Computed values

## Fe on Ga's site with added H near the interface of Si3N4 on the polar faces of GaN, 3.2 Å into the GaN from interface 1, the Ga face, (0001), of GaN against Si3N4
HSE06 hybrid DFT results
remark: one site in one model; its depth differs with its charge; not checked against measurements
energy to release H into an interstitial site 4.9 Å into GaN, Fermi level mid-gap in GaN: 0.34 eV
binding energy (positive if bound) relative to interstitial H 4.9 Å into the GaN, Fermi level at the CBM of GaN: 1.19 eV